DFT results

Formula  System  Theory  Remark  Shortest edge of the pseudocubic cell [Å]  Middle edge of the pseudocubic cell [Å]  Longest edge of the pseudocubic cell [Å]
antipolar Pbca HfO2 co-doped with 3.12% Y and 3.12% Sc on the cation sublattice and charge-compensated by 1.56% vacancies on the O sublattice  stress-free, Hf30YScO63 SQS supercell, one configuration  DFT (LDA)  not checked against measurements  4.960  5.022  5.180